Calculated properties

Compound & Symmetry & Case & Functional & Average DOS within approximately ±0.2 eV of the Fermi level [states/eV per atom] \\
\hline
Y$_{3}$Ge$_{2}$(100) surface & P4/mbm, #127 & 3.8 Å thick film & DFT-PBEsol & 1.630 \\